crystal  symmetry  case  measured  functional  remark  result
Hf₅SiN₈  F4̄3m  -  -  PBE  doubtful  average ε_∞ 9.443; isotropically averaged refractive index n(λ → ∞) 3.073
SiO₂  P3₁21  -  electronic permittivity 2.4 (α-quartz), refractive index 1.544 (quartz, optical frequencies), size of the birefringence 0.009 (quartz, amethyst quartz)  r2SCAN+D3(BJ)-ATM  -  average ε_∞ 2.418; isotropically averaged refractive index n(λ → ∞) 1.555; signed birefringence (n_ε − n_ω) 0.009
HfGeO₄  P4̄m2  lattice fixed to that of HfTiO₄  -  PBEsol  doubtful  average ε_∞ 6.237; isotropically averaged refractive index n(λ → ∞) 2.498
Zr3Si5C8  P3m1  -1% uniaxial strain along [0001]  -  PBE  doubtful  average ε_∞ 12.94; isotropically averaged refractive index n(λ → ∞) 3.597
ZnSnO₃  R32  -  -  PBE  doubtful  average ε_∞ 4.964; isotropically averaged refractive index n(λ → ∞) 2.228
KLaSn₂O₆  P4/mmm  -  -  PBEsol  -  average ε_∞ 4.605; isotropically averaged refractive index n(λ → ∞) 2.146; signed birefringence (n_ε − n_ω) -0.023
ScCdInO4  R3m  -  -  PBEsol  doubtful  average ε_∞ 4.997; isotropically averaged refractive index n(λ → ∞) 2.236
ordered K₀.₅Li₀.₅TaO₃  R3m  -  -  PBE  -  average ε_∞ 4.853; isotropically averaged refractive index n(λ → ∞) 2.203; signed birefringence (n_ε − n_ω) -0.064
HfSiC₂  P6₃mc  at 2.5 GPa  -  PBEsol  doubtful  average ε_∞ 12.91; isotropically averaged refractive index n(λ → ∞) 3.593
LiCuIBr  R3m  -  -  PBE  doubtful  average ε_∞ 4.248
marcasite-type OsP₂  Pnnm  ε = +1.6% along [010], all other strain components zero  -  r²SCAN  doubtful  average ε_∞ 16.19; isotropically averaged refractive index n(λ → ∞) 4.023
Sc₄InGaN₆  Pm  -  -  r²SCAN  -  average ε_∞ 8.355
YAlN₂  C2/m  -  -  PBEsol  doubtful  average ε_∞ 7.986; isotropically averaged refractive index n(λ → ∞) 2.826
O3-NaCoO₂  -  at 10 GPa  -  PBE  doubtful  average ε_∞ 7.558; isotropically averaged refractive index n(λ → ∞) 2.749
ordered AlP₀.₇₅As₀.₂₅  Amm2  -  -  LDA  -  average ε_∞ 8.652; isotropically averaged refractive index n(λ → ∞) 2.941
Ba₂ZrSnO₆  Fm3̄m  -  -  PBEsol  -  average ε_∞ 4.649; isotropically averaged refractive index n(λ → ∞) 2.156; signed birefringence (n_ε − n_ω) 0.000
rock-salt SrSe  Fm-3m  -  electronic permittivity 4.24, refractive index 2.22 (at 589 nm)  LDA  -  average ε_∞ 5.562; isotropically averaged refractive index n(λ → ∞) 2.358; signed birefringence (n_ε − n_ω) 0.000
Na₃AsS₄  P4̄3m  lattice fixed to that of Na₃TaS₄  -  PBEsol  -  average ε_∞ 2.292; isotropically averaged refractive index n(λ → ∞) 1.514; signed birefringence (n_ε − n_ω) 0.000
defect chalcopyrite CdIn₂Te₄  I4̄  under uniaxial strain of +0.8% in the [001] direction  -  PBEsol  doubtful  average ε_∞ 10.43; isotropically averaged refractive index n(λ → ∞) 3.230
orthorhombic BaTiO₃  -  -  refractive index 2.395 (orthorhombic, at 589 nm, least principal value); BaTiO3 (P4mm): electronic permittivity 5.76 (approximate, square of visible refractive index 2.4)  PBE  -  average ε_∞ 5.926; isotropically averaged refractive index n(λ → ∞) 2.434
cubic SrSnO₃  Pm3̄m  -  -  PBEsol  -  average ε_∞ 4.522; isotropically averaged refractive index n(λ → ∞) 2.126; signed birefringence (n_ε − n_ω) 0.000
Al3InAs4  P-43m  +0.5% uniaxial strain along [110]  -  PBE  doubtful  average ε_∞ 10.85; isotropically averaged refractive index n(λ → ∞) 3.295
InAl₂N₃  P3m1  lattice fixed to that of GaAl₂N₃  -  PBEsol  -  average ε_∞ 5.435
SrPbTi2O6  I4mm  on the lattice of BaSrTi2O6  Pb0.5Sr0.5TiO3 (alloy): refractive index 2.27 (film, at 532 nm)  PBE  -  average ε_∞ 6.466; isotropically averaged refractive index n(λ → ∞) 2.543; signed birefringence (n_ε − n_ω) -0.129
cubic BAs  F-43m  -  -  PBE+D3(BJ)  -  average ε_∞ 9.749
Cd2ZnS3  P3m1  -  -  PBEsol  doubtful  average ε_∞ 6.364; isotropically averaged refractive index n(λ → ∞) 2.523
zinc blende ZnTe  -  +2% biaxial (001) strain at constant perpendicular cell length  unstrained ZnTe (zincblende, F-43m): electronic permittivity 7.3, refractive index 2.8 (at 1030 nm)  PBE  doubtful  average ε_∞ 9.435; isotropically averaged refractive index n(λ → ∞) 3.072
Al₃As₂Sb  I4̄m2  -  -  PBEsol  doubtful  average ε_∞ 10.64; isotropically averaged refractive index n(λ → ∞) 3.262
rock salt BaTe  Fm3̄m  -  electronic permittivity 5.66 (rock-salt), refractive index 2.44 (cubic, at 589 nm, 298 K)  PBEsol  -  average ε_∞ 6.350; isotropically averaged refractive index n(λ → ∞) 2.520; signed birefringence (n_ε − n_ω) 0.000
ZnSiN₂  R3m  -  -  PBE+D3(BJ)  doubtful  average ε_∞ 6.064
K3Ta2NbO9  P4/mmm  -  -  PBE  -  average ε_∞ 5.822; min. optical phonon freq. at Γ (imag. as negative) -204.4 cm⁻¹
B1 MgSe  -  -  electronic permittivity 5.95 (rock-salt)  r2SCAN+D3(BJ)-ATM  -  average ε_∞ 5.756